PBEsol on HSE06 geometries gives interstitial C (charge 0; 0.9 Å into the 4H-SiC from the interface; nearest its centre are C at 0.0 Å, C at 1.4 Å and C at 1.5 Å) in a stack of 4H-SiC(1-100) with an overlayer of SiO2 (remark: atoms' shifts narrowly missed their lab check; one small model of the interface; includes a wider rearrangement of the stack; atoms move off their sites) an initial-state C 1s BE with the defect minus that without it, for one atom 1.4 Å from the defect center of -0.78 eV, an initial-state C 1s BE with the defect minus that without it, for one atom 1.5 Å from the defect center of 0.82 eV, an initial-state C 1s BE with the defect minus that without it, for one atom 1.6 Å from the defect center of 0.95 eV, an initial-state Si 2p BE with the defect minus that without it, for one atom 2.5 Å from the defect center of 0.01 eV, an initial-state Si 2p core-electron binding energy shift (ΔCEBE) induced by the defect on one atom lying 2.6 Å from its centre, the lower in value of 2 classes at that radius of -0.46 eV and a defect-induced Si 2p BE shift without final-state effects (one atom 2.6 Å from the defect center, higher signed value of the 2 site types there) of 0.03 eV.